Simulation summary

Heusler ScCu2Ga; PBEsol; formation energy: -0.4 eV/atom
BaMn2Ge2 [I4/mmm], (105) surface; r2SCAN; E_vac − E_F: 3.0 eV
Hf15Ti16MnAl16 [P-3m1]; r2SCAN; magnetization M: 0.0 μB/atom
MnPd15Se32 (001) surface [P-1]; r2SCAN; specific surface energy: 0.5 J/m2
pyrochlore lanthanum hafnium oxide, lithium interstitial defect (Li_i); the study of a defect (r²SCAN, against HSE06's band edges); mid-gap defect formation energy in the most favourable chemical-potential limit: -0.76 eV; interstitial E_f at E_F = E_g/2 (elemental chemical potential): -0.83 eV
LiYI4 (101) surface [P2/m]; r2SCAN; specific surface energy: 0.1 J/m2
Cs8In2O7 [P21/c]; HSE06; calculated band gap: 3.3 eV
Sr2IrO5 (101) surface [Pnma]; r2SCAN; specific surface energy: 0.7 J/m2
ZnInAsTe [R3m], neutral Te vacancy, Te-rich; r²SCAN+rVV10; ΔE_f: 3.2 eV
Cs2SiSe4 [C2/m], neutral selenium monovacancy (V_Se), Se-rich; r²SCAN+rVV10; ΔE_f: 0.4 eV
orthorhombic germanium monosulfide [Pnma]; r²SCAN+D4; surface sulfur vacancy formation energy: 2.32 eV
ordered GeSe0.25S0.75 [P-1], bismuth incorporated on the germanium sublattice (Bi_Ge); the study of a defect in HSE06 (with r²SCAN+rVV10's lattice and size correction); HSE06 donor ionization energy: 0.40 eV; acceptor transition level of the defect above the valence band maximum (HSE06): 1.24 eV; HSE06-calculated depth ΔE of the deepest defect level from the closer of E_c and E_v: 0.40 eV